amorphous SiO2 with 4.1 F per nm², etch step (*O)3SiF + H2O(g) → (*O)2SiF(OH) + *OH (H2O breaking the Si-O back bond), at the Si that starts bonded to F at 1.56, O at 1.61, O at 1.62 and O at 1.64 Å, whose 1.62 Å bond breaks, 1.45 nm² cell; RPBE//r2SCAN+rVV10 (remark: not checked against measurements; one patch of a glass that a learned potential made; one site of one small amorphous model; the surface is metastable, as it has a lower form); adsorption energy ΔE_ads of the unreacted species (more negative = more strongly bound) 0.25 eV; ΔE_rxn from isolated reactants to product -0.86 eV
Ge(111) whose top-layer Ge atoms each carry one H, etch step (*Ge)3Ge(CH3) + HF(g) → (*Ge)2GeF(CH3) + *GeH (HF breaking the Ge-Ge back bond), 1.25 nm² cell; ωB97M-V//r2SCAN+rVV10 (remark: not checked against measurements); adsorption energy E_ads prior to reaction, with negative values for exothermic adsorption -0.13 eV; reaction energy referenced to the separated reactants 0.56 eV
clean AlN(000-1)-2×2 with Al adatoms, reaction B(C2H5)3(g) → B(C2H5)2* + C2H5* (dissociative adsorption; B(C2H5)2 goes to the N rest atom and C2H5 to the Al adatom) at an adatom and the nearest rest atom (bare Al and bare N), 1.00 nm² cell; RPBE//r2SCAN+rVV10 (remark: not checked against measurements); E_ads of the unreacted molecule (negative = bound) 0.26 eV; energy of reaction, from isolated reactants to product -1.51 eV
amorphous Si2N2O surface with 1.7 NH2/nm², 3.4 OH/nm² and 3.4 NH/nm², etch step (*N)(*O)2Si(OH) + H2O(g) → (*O)2Si(OH)2 + *NH (H2O breaking the Si-N back bond), at the Si that starts bonded to O at 1.62, O at 1.63, O at 1.63 and N at 1.71 Å, whose 1.71 Å bond breaks, 1.18 nm² cell; rev-vdW-DF2//r2SCAN+rVV10 (remark: not checked against measurements; one patch of a glass that a learned potential made; one site of one small amorphous model; the surface is metastable, as it has a lower form); adsorption energy ΔE_ads of the unreacted species (more negative = more strongly bound) -0.94 eV; product energy relative to the separated reactants at the best site found -0.27 eV